| compound | symmetry | theory | remark | net magnetization [μB/atom] | measured |
|---|---|---|---|---|---|
| strontium titanium oxide (SrTiO$_3$) | R$\bar{3}$c, no. 167 | hybrid DFT (HSE06) | - | 0.00 | - |
| Ag$_4$Sn intermetallic | I4/m, no. 87 | r2SCAN+rVV10 | - | 0.00 | - |
| lithium zinc oxide (Li$_6$ZnO$_4$) | P4$_2$/nmc, no. 137 | DFT (r2SCAN) | - | 0.00 | - |
| Rb$_3$NiO$_2$(O$_2$) | C2/m, no. 12 | r2SCAN+U | the magnetic order is undecided | 0.12 | - |
| RhGeTe | Pbca | DFT (r2SCAN) | - | 0.00 | - |
| titanium manganese nickel antimonide (Ti$_2$MnNi$_3$Sb$_3$) | Imm2, no. 44 | DFT (r2SCAN) | - | 0.54 | - |
| calcium osmium boride (CaOs$_4$B$_4$) | P4$_2$/n, no. 86 | DFT (r2SCAN) | the magnetic order is undecided | 0.11 | - |
| BeB$_2$S$_4$ | I$\bar{4}$2m, no. 121 | DFT (r2SCAN) | - | 0.00 | - |
| lanthanum aluminum sulfide (La$_4$AlS$_3$) | Pm$\bar{3}$m, no. 221 | DFT (r2SCAN) | - | 0.00 | - |
| Rb8In27Sb19 | P-4 | r2SCAN+rVV10 | - | 0.00 | - |
| bismuth mercury telluride (BiHg$_2$Te$_4$) | P$\bar{3}$m1, no. 164 | r2SCAN+rVV10 | - | 0.00 | - |
| Ba$_2$Te$_7$O$_{16}$ | Cm, no. 8 | DFT (r2SCAN) | - | 0.00 | - |
| FePd$_3$ intermetallic | R$\bar{3}$m, no. 166 | DFT (r2SCAN) | - | 1.09 | FePd3 (Cu3Au type, Pm-3m): saturation moment per atom = 1 μB (approximate value) |
| GeP | P4$_2$/m, no. 84 | DFT (r2SCAN) | - | 0.00 | - |
| V$_5$Se$_2$S$_6$ | C2/m, no. 12 | DFT (r2SCAN) | - | 0.69 | - |
| ScTi$_2$ intermetallic | P6/mmm, no. 191 | DFT (r2SCAN) | - | 0.00 | - |